DFT results

a-HfO2 slab with 6.7 surface OH per nm², reaction O-H* + Hf(NEtMe)4 → O-Hf(NEtMe)3* + HNEtMe (Hf(NEtMe)4 = tetrakis(ethylmethylamido)hafnium) at a full inhibitor layer of bis(dimethylamino)dimethylsilane (bound by SiMe2(NMe2)2 + H* → SiC4H12N* + C2H7N; 1.7 per nm²), less one molecule per cell,, 1.19 nm² supercell; optB88-vdW//r²SCAN+rVV10 (remark: not checked against measurements; one patch of a glass that a learned potential made; other bonds change too); apparent activation energy relative to the separated reactants -1.69 eV; inhibitor-induced shift in transition-state energy (inhibited minus uninhibited surface, each at its best site) 0.48 eV; adsorbed-product state energy with respect to the isolated reactants -1.73 eV; reaction energy between isolated reactants and isolated products -2.60 eV